1. MgPb3SnS5 in R3m, (11-20) face, thickness t = 8.1 Å: SCAN (remark: doubtful: it includes the strain energy of another functional's geometry) surface energy σ 0.26 J m⁻²
2. BaZn2AlSn in I4mm, (100) face, thickness t = 9.2 Å: rMS-RPBEl (remark: doubtful: it includes the strain energy of another functional's geometry) surface energy σ 0.68 J m⁻²
3. InAl2P2Sb in I-4m2, (100) face, thickness t = 4.1 Å: PET-OMAD-S (machine-learned potential) surface energy σ 0.62 J m⁻²
4. Rb2AgRhCl6 in P-3m1, (10-10) face, thickness t = 12.0 Å: r2SCAN surface energy σ 0.12 J m⁻²